1. dissociative (e,2e) ionization of gas-phase Se(NH₂) to Se⁺ and neutral NH₂: PBE0-D3(BJ)//ωB97X-D3(BJ) (remark: not checked against measurements) thermochemical threshold energy at 0 K 12.52 eV
2. gas-phase dissociative ionization e⁻ + SiH3Et → SiH3 + C2H5⁺ + 2 e⁻: B2GP-PLYP-D3(BJ)//ωB97X-D3(BJ) (remark: not checked against measurements) thermochemical threshold energy at 0 K 11.60 eV
3. gas-phase dissociative electron attachment e⁻ + In(OiPr) → In⁻ + OiPr: ωB97M-V//ωB97X-D3(BJ) (remark: not checked against measurements; an atom's spin-orbit lowering may be too small) thermochemical threshold energy at 0 K 3.20 eV
4. gas-phase dissociative electron attachment e⁻ + GaCl(NMe3) → GaCl⁻ + NMe3: PBE0-D3(BJ)//ωB97X-D3(BJ) (remark: not checked against measurements) thermochemical threshold energy at 0 K 0.32 eV
5. gas-phase dissociative ionization e⁻ + ZnEt(OMe) → Zn(OMe) + C2H5⁺ + 2 e⁻: CCSD(T)//ωB97X-D3(BJ) (remark: not checked against measurements) thermochemical threshold energy at 0 K 11.18 eV
6. the gas-phase ion-pair formation e⁻ + RuHF3 → RuF3⁺ + H⁻ + e⁻: CCSD(T)//ωB97X-D3(BJ) (remark: not checked against measurements; a ground state's spin is unsure) thermochemical threshold energy at 0 K 12.29 eV
7. dissociative attachment of a free electron to CBr₃I (gas phase, products CBr₃⁻ and I): ωB97M-V//ωB97X-D3(BJ) (remark: not checked against measurements) thermochemical threshold energy at 0 K -0.68 eV
8. gas-phase dissociative electron attachment e⁻ + TaCl3(NEtMe) → TaCl2(NEtMe)⁻ + Cl: PBE0-D3(BJ)//ωB97X-D3(BJ) (remark: not checked against measurements; a ground state's spin is unsure) thermochemical threshold energy at 0 K 3.93 eV
9. gas-phase dissociative ionization e⁻ + TeCl(OEt) → Te(OEt) + Cl⁺ + 2 e⁻: B2GP-PLYP-D3(BJ)//ωB97X-D3(BJ) (remark: not checked against measurements) thermochemical threshold energy at 0 K 15.58 eV
10. the gas-phase dissociative ionization e⁻ + CF3C≡CH → CF3⁺ + C2H + 2 e⁻, parent molecule: 3,3,3-trifluoropropyne: r2SCAN-D4//ωB97X-D3(BJ) thermochemical threshold energy at 0 K 14.22 eV
11. gas-phase dissociative ionization e⁻ + ZnMe(CF3) → Zn(CF3)⁺ + CH3 + 2 e⁻: ωB97M-V//ωB97X-D3(BJ) (remark: not checked against measurements) thermochemical threshold energy at 0 K 11.40 eV
12. gas-phase dissociative ionization e⁻ + Al(acac) → Al⁺ + acac + 2 e⁻, acac: acetylacetonato: CCSD(T)//ωB97X-D3(BJ) (remark: not checked against measurements) thermochemical threshold energy at 0 K 11.13 eV
13. electron-induced dipolar dissociation of gaseous WCl(NH₂) into Cl⁻ and W(NH₂)⁺: CCSD(T)//ωB97X-D3(BJ) (remark: not checked against measurements; a ground state's spin is unsure) thermochemical threshold energy at 0 K 7.89 eV
14. the gas-phase ion-pair formation e⁻ + Me2NNH2 → CH3N(CH2)NH2⁺ + H⁻ + e⁻, parent molecule: 1,1-dimethylhydrazine: PBE0-D3(BJ)//ωB97X-D3(BJ) (remark: not checked against measurements) thermochemical threshold energy at 0 K 8.82 eV
15. e + GeF₂Br → Br + GeF₂+ + 2e (dissociative ionization, gas phase): PBE0-D3(BJ)//ωB97X-D3(BJ) (remark: not checked against measurements) thermochemical threshold energy at 0 K 12.65 eV
16. gas-phase dissociative ionization e⁻ + InCl2(Me-amd) → InCl(Me-amd) + Cl⁺ + 2 e⁻, Me-amd: N,N'-dimethylacetamidinato: B2GP-PLYP-D3(BJ)//ωB97X-D3(BJ) (remark: not checked against measurements) thermochemical threshold energy at 0 K 16.91 eV
17. e + WF(NH₂) → F + W(NH₂)+ + 2e (dissociative ionization, gas phase): PBE0-D3(BJ)//ωB97X-D3(BJ) (remark: not checked against measurements; a ground state's spin is unsure) thermochemical threshold energy at 0 K 12.57 eV
18. e + ZrOCl₂ → Cl + ZrOCl+ + 2e (dissociative ionization, gas phase): r2SCAN-D4//ωB97X-D3(BJ) (remark: not checked against measurements) thermochemical threshold energy at 0 K 12.23 eV
19. e + AlH(NCO) → H + Al(NCO)+ + 2e (dissociative ionization, gas phase): B2GP-PLYP-D3(BJ)//ωB97X-D3(BJ) (remark: not checked against measurements) thermochemical threshold energy at 0 K 10.56 eV
20. the gas-phase dissociative electron attachment e⁻ + SiI(OMe)3 → SiI(OMe)2 + OCH3⁻: ωB97M-V//ωB97X-D3(BJ) (remark: not checked against measurements) thermochemical threshold energy at 0 K 3.66 eV
21. PH₃⁺ + Ga⁻ ion-pair channel in gas-phase electron–Ga(PH₃) collisions: CCSD(T)//ωB97X-D3(BJ) (remark: not checked against measurements; an atom's spin-orbit lowering may be too small) thermochemical threshold energy at 0 K 9.71 eV
22. dissociative (e,2e) reaction of gas-phase RhF₂(NH₂) leading to neutral RhF(NH₂) and the F⁺ ion: B2GP-PLYP-D3(BJ)//ωB97X-D3(BJ) (remark: not checked against measurements; a ground state's spin is unsure) thermochemical threshold energy at 0 K 20.81 eV
23. the gas-phase dissociative ionization e⁻ + SnClBr2 → SnBr2 + Cl⁺ + 2 e⁻: B2GP-PLYP-D3(BJ)//ωB97X-D3(BJ) (remark: not checked against measurements) thermochemical threshold energy at 0 K 14.73 eV
24. gas-phase electron-impact dissociative ionization SrBr + e⁻ → Br⁺ + Sr + 2e⁻: B2GP-PLYP-D3(BJ)//ωB97X-D3(BJ) (remark: not checked against measurements) thermochemical threshold energy at 0 K 15.40 eV